We ran rev-vdW-DF2 on trigonal ordered Cd<sub>0.5</sub>Zn<sub>0.5</sub>Te (space group No. 156) and found that its electron band mass is 0.05 m₀.
We ran RPBE on orthorhombic FeCoNi<sub>2</sub> (space group No. 25) and found that its N(E) within ~0.4 eV of E<sub>F</sub> is 0.849 states/eV per atom, its DOS spin polarization near E<sub>F</sub> is -57.27 % and its largest atomic spin magnetic moment is 2.876 μ_B.
We ran GGA-PBE on hexagonal NbCu<sub>2</sub> (space group No. 181) and found that its theoretical E<sub>gap</sub> is 0.00 eV.
When w-BN is calculated with GGA-PBE, the G<sub>VRH</sub> is 383.2 GPa, the Young's modulus (Voigt–Reuss–Hill average) is 856.5 GPa, the single-crystal elastic constant C11 is 926.7 GPa, the single-crystal elastic constant C12 is 129.3 GPa and the single-crystal elastic constant C13 is 58.45 GPa. Experiment gives BN (cubic, F-43m) a shear modulus of 409 GPa (isotropic average). Experiment gives BN (phase not stated) a Young's modulus of 83 GPa (ceramic, hot-pressed, 5% porosity).
When hexagonal ZrPt<sub>6</sub>Si<sub>6</sub> (space group No. 191) is calculated with BLYP, the volume is 17.0 Å^3/atom.
We ran MACE-MPA-0 (machine-learned potential) on FeMoPBi (space group P3m1) and found that its enthalpy of formation is -0.01 eV atom⁻¹.
We ran PET-OMat-S (machine-learned potential) on monoclinic ordered In<sub>0.5</sub>Al<sub>0.5</sub>N (space group No. 8) and found that its lowest zone-center optical phonon frequency (negative if imaginary) is 91.33 cm^-1.
When trigonal Ga<sub>3</sub>Al<sub>3</sub>As<sub>5</sub>Bi (space group No. 156) is calculated with PET-OMat-S (machine-learned potential), the enthalpy of formation is -0.28 eV atom⁻¹.
When VMoGe4 (space group P21/m) (-1% uniaxial strain along [100]) is calculated with GGA-PBEsol, the theoretical E<sub>gap</sub> is 0.00 eV.
We ran GW (G0W0 from PBE) on rhombohedral ordered In<sub>0.5</sub>Ga<sub>1.5</sub>O<sub>3</sub> (space group No. 146) and found that its theoretical E<sub>gap</sub> is 3.75 eV. As measured, In0.5Ga1.5O3 (alloy) has a band gap of 4.55 eV (PLD film).
When monoclinic Pb<sub>5</sub>CdTe<sub>6</sub> (space group No. 12) is calculated with GGA-PBE, the enthalpy of formation is -0.38 eV atom⁻¹.
We ran GGA-PBEsol on Ge5Si9 (space group R3m) (-1.5% biaxial strain in the (0001) plane) and found that its total energy per atom referenced to zero strain is 6.398 meV per atom and its direction-averaged in-plane stress σ<sub>ip</sub> (positive for tension) is -3.250 GPa.